First-principles data

1. monoclinic hafnium oxide, nearest-neighbor H_i–Nb_Hf pair, net spin moment: 1 μB for charge +1, 0 μB for charge 0, metastable defect configuration for charge +1: DD-r2SCAN (remark: a lower electronic state was found; one vibration describes it poorly; the host also self-traps holes; such values missed their lab check) emission width at 0 K (hole capture at charge 0) 0.55 eV
2. 4H-silicon carbide, nearest-neighbor Mg_Si–C_Si pair, on two quasi-cubic Si lattice sites, total spin moment 1 μB in the -1 charge state and 0 μB in the -2 charge state: DFT-HSE06 (remark: such values missed their lab check) emission width at 0 K (electron capture at charge -1) 0.45 eV, emission width at 0 K (hole capture at charge -2) 0.40 eV
3. HZO (Pc), nearest-neighbor Vac_O–Mg_Hf pair, on the O sublattice with 2 Hf and 2 Zr neighbours, average bond length 2.19 Å, total magnetization 1 μB for q = -1 and 0 μB for q = -2, in a metastable structure at q = -1: DFT-HSE06 (remark: the host also self-traps holes; such values missed their lab check) emission width at 0 K (hole capture at charge -2) 0.49 eV
4. α-Al2O3 (R-3c), Au on Al's site, net spin 1 μB at charge -1 and 0 μB at charge -2: DFT-r2SCAN (remark: such values missed their lab check) emission width at 0 K (electron capture at charge -1) 0.60 eV